At the RPBE level, an O vacancy near the interface of SiO2 on the ±c polar faces of 4H-SiC (3.1 Å into the amorphous SiO2 from interface 1, the Si face, (0001), of 4H-SiC against SiO2, total charge 0, reaction: Si-Si + a free H atom → Si• + H-Si, or a bridge of H) (remark: one path at one site in one model; the reactants have a lower arrangement; not checked against measurements) shows an energy of the initial state relative to the neutral site alone and a free H atom of 0.57 eV.
At the DFT-PBEsol level, the band of the bend of CH bonded to two C and Co (the 5th highest in wavenumber of 6 such; 2 modes per cell) at the reacting site after the step CoCp(CO)2 → Co(C5H5)(CO)* + CO* on bare Rh(111) (1.0 nm² cell) (remark: such values missed their lab check in r2SCAN+rVV10; the product may have lower forms) shows a harmonic wavenumber (intensity-weighted mean) of 895 cm-1.
At the r2SCAN+rVV10//rev-vdW-DF2 level, Ni(dmap) adsorbed on Ni/Si-terminated NiSi(111) precovered with 13.0 Si per nm² (1.54 nm² cell, dmap: 1-dimethylamino-2-propoxide) (remark: the same calculation in rev-vdW-DF2 missed its lab check on clean surfaces; the surface itself rearranges; the search may have missed a lower arrangement of the layer) shows a formation energy (against Ni(s), CH4(g), H2O(g), NH3(g) and H2(g)) of 1.99 eV.
According to r2SCAN with semicore states, an O atom (bonded to 2 Ga and 1 Zn at 1.80 to 1.93 Å) in amorphous Ga-Zn-O with Ga:Zn = 5:1 (quenched structure 6, no defects) (remark: such values missed their lab check; a learned potential made the glass) has a quadrupole coupling C_Q of ¹⁷O of 4.91 MHz.